Computed values

formula; symmetry; system; functional; result; experiment
Te; Pm3̄m; (111)-oriented surface, 10.9 Å film; DFT-HSE06; E_vac − E_CBM 5.55 eV; Te (hexagonal, P3121): electron affinity 4.44 eV
Sc₅Pd₄Zn; P4/mmm; (101)-oriented surface, 9.6 Å film; DFT (LDA); mean density of states in a window of roughly ±0.2 eV centred on EF 0.881 states/eV per atom; -
NaAgGaAlO₄; I4̄; -; DFT-PBEsol; "ρ 4.718 g/cc; nearest-neighbor distance averaged over all atoms 1.922 angstrom; unit cell dimension a 4.991 angstrom; lattice parameter c 8.238 angstrom; mean interatomic distance between silver and its 4 nearest neighbouring atoms 2.346 angstrom; mean interatomic distance between sodium and its 4 nearest neighbouring atoms 2.319 angstrom"; -
BaCrO4; Cmcm; -; LDA+U; computed lowest direct band-gap energy E_dir 2.812 eV; BaCrO4 (Pnma): band gap 2.63 eV